Simulation summary

According to PBEsol, Ba11SnO12 [Cm, #8] has a shear modulus of 30 GPa and a Young's modulus of 79 GPa.

At the PBEsol level, ordered CaSn0.75Ge0.25 [Pmm2, #25] shows a shear modulus of 27 GPa and a Young's modulus of 67 GPa.

At the r2SCAN level, Zr4W2GaB10 [P-6m2] shows a shear modulus of 191 GPa and a Young's modulus of 454 GPa.

At the r2SCAN level, Ti4GaC5 [P3m1] shows a shear modulus of 118 GPa and a Young's modulus of 303 GPa.

According to r2SCAN, Ti3Hg3B4 [P-3m1, #164] has a shear modulus of 65 GPa and a Young's modulus of 168 GPa.

At the r2SCAN+U level, Na2Fe2GeO6 [P43] shows a shear modulus of 21 GPa and a Young's modulus of 55 GPa.

According to r2SCAN, DyScP2 [R-3m, #166] has a shear modulus of 67 GPa and a Young's modulus of 163 GPa.

At the r2SCAN level, Hf6NiGaSb [P-6, #174] shows a shear modulus of 79 GPa and a Young's modulus of 197 GPa.